First-principles data

| Compound | System | Theory | Remark | Result |
|---|---|---|---|---|
| isolated neutral Cl–Tl atom pair | state: lowest found, energy reference: free atoms | scalar-relativistic PBE0 | not checked against measurements; lacks spin-orbit coupling, which matters here | interaction energy (1 Å apart) 156.8 eV; interaction energy (1.1 Å apart) 102.3 eV; interaction energy (1.2 Å apart) 67.41 eV; interaction energy (1.3 Å apart) 44.26 eV; interaction energy (1.4 Å apart) 28.53 eV; interaction energy (1.5 Å apart) 17.74 eV |
| isolated neutral P–As atom pair | state: lowest found, energy reference: free atoms | scalar-relativistic r2SCAN | not checked against measurements | interaction energy (1.1 Å apart) 52.67 eV; interaction energy (1.2 Å apart) 33.26 eV; interaction energy (1.3 Å apart) 19.72 eV; interaction energy (1.4 Å apart) 10.42 eV; interaction energy (1.5 Å apart) 4.228 eV; interaction energy (1.6 Å apart) 0.254 eV |
| isolated neutral Cl–Tc atom pair | state: lowest found, energy reference: free atoms | scalar-relativistic LDA | not checked against measurements | interaction energy (2 Å apart) -4.384 eV |
| isolated neutral Ar–As atom pair | state: lowest found, energy reference: free atoms | scalar-relativistic Hartree-Fock | not checked against measurements | interaction energy (1.8 Å apart) 6.761 eV; interaction energy (2 Å apart) 4.354 eV; interaction energy (2.2 Å apart) 3.241 eV; interaction energy (2.4 Å apart) 1.933 eV; interaction energy (2.6 Å apart) 1.135 eV; interaction energy (2.8 Å apart) 0.660 eV |
| isolated neutral In–Sn atom pair | state: lowest found, energy reference: free atoms | scalar-relativistic CCSD(T) | not checked against measurements; less sure, as one determinant describes the pair poorly | interaction energy (0.9 Å apart) 442.9 eV |
| isolated neutral Na–Ru atom pair | state: lowest found, energy reference: free atoms | scalar-relativistic r2SCAN | not checked against measurements | interaction energy (0.2 Å apart) 9023.6 eV; interaction energy (0.25 Å apart) 5553.6 eV; interaction energy (0.3 Å apart) 3616.6 eV; interaction energy (0.35 Å apart) 2484.1 eV; interaction energy (0.4 Å apart) 1781.8 eV; interaction energy (0.45 Å apart) 1305.8 eV |
| isolated neutral O–Pd atom pair | state: lowest found, energy reference: free atoms | scalar-relativistic PBE0 | not checked against measurements | interaction energy (0.5 Å apart) 739.5 eV; interaction energy (0.6 Å apart) 398.3 eV; interaction energy (0.7 Å apart) 219.2 eV; interaction energy (0.8 Å apart) 125.1 eV; interaction energy (0.9 Å apart) 73.26 eV; interaction energy (1 Å apart) 42.87 eV |
| an isolated pair of neutral Cl and Cd atoms | lowest electronic state found, relative to the separate atoms | scalar-relativistic MP2 | not checked against measurements; the basis may hold a barely bound electron too tightly | interaction energy (0.45 Å apart) 2001.1 eV |
| isolated neutral Br–Tl atom pair | state: lowest found, energy reference: free atoms | scalar-relativistic Hartree-Fock | not checked against measurements; lacks spin-orbit coupling, which matters here | interaction energy (1.8 Å apart) 7.128 eV; interaction energy (2 Å apart) 1.329 eV; interaction energy (2.2 Å apart) -1.362 eV |
| isolated neutral Xe–Os atom pair | state: lowest found, energy reference: free atoms | scalar-relativistic CCSD(T) | not checked against measurements; lacks spin-orbit coupling, which matters here; less sure, as one determinant describes the pair poorly | interaction energy (2.2 Å apart) 2.504 eV |
| isolated neutral Cl–Pt atom pair | state: lowest found, energy reference: free atoms | scalar-relativistic CCSD(T) | not checked against measurements | interaction energy (0.45 Å apart) 2536.4 eV; interaction energy (0.5 Å apart) 1831.5 eV; interaction energy (0.6 Å apart) 1020.9 eV; interaction energy (0.7 Å apart) 604.2 eV; interaction energy (0.8 Å apart) 362.4 eV; interaction energy (0.9 Å apart) 218.6 eV |
| an isolated pair of neutral Li and Xe atoms | lowest electronic state found, relative to the separate atoms | scalar-relativistic Hartree-Fock | not checked against measurements | interaction energy (2.4 Å apart) 0.649 eV; interaction energy (2.6 Å apart) 0.431 eV; interaction energy (2.8 Å apart) 0.315 eV; interaction energy (3 Å apart) 0.244 eV; interaction energy (3.25 Å apart) 0.183 eV; interaction energy (3.5 Å apart) 0.136 eV |